DFT results

DFT-r2SCAN predicts that Sr2CuO4 [I4/mmm] (remark: without LO-TO splitting) has a top optical phonon of 554 cm-1.
BEEF-vdW predicts that orthorhombic C1 N2 Zr3 [Immm, #71] has a volume of 12.5 Å³/atom.
DFT (LDA) predicts that trigonal Ag1 Au1 Cl6 [P312, #149] has a bulk modulus of 47 GPa.
DFT-r2SCAN gives trigonal C2 K1 Na1 Pd1 [P3m1, #156] a lowest optical phonon at the zone centre (negative if imaginary) of 64.17 cm⁻¹.
SCAN+rVV10 gives NbNiCuIn [F-43m] an energy of formation of -0.11 eV/atom.
DFT-HSE06 predicts that tetragonal Co1 Ni1 Ta4 [I422, #97] (uniaxial strain ε = +0.5% along [001]) has a lowest optical phonon at the zone centre (negative if imaginary) of -38.33 cm⁻¹.
DFT-r2SCAN predicts that chalcopyrite CuAlSe2 [I-42d] (+2.25% uniaxial strain along [110]) has an energy relative to the unstrained cell of 2.798 meV/atom and a uniaxial stress, positive in tension of 1.833 GPa.
DFT (LDA) predicts that rhombohedral C1 Mg1 N2 [R-3m, #166] (uniaxial strain ε = +1% along [0001]) has a volume of 10.6 Å³/atom.